Calculated properties

| Compound | Space group | Method | Result |
|---|---|---|---|
| Ba3Au8Ga3 | C2/m | r2SCAN | volume 24 Å³/atom |
| CuClF4 | P2/c | r2SCAN+rVV10 | energy above hull 88 meV/atom; cohesive energy 2.73 eV/atom; density 3.36 g/cm³ |